DFT results

Sr3MgOs2Si3 in P4/nmm
functional: DFT (PBEsol)
bulk elastic modulus: 46 GPa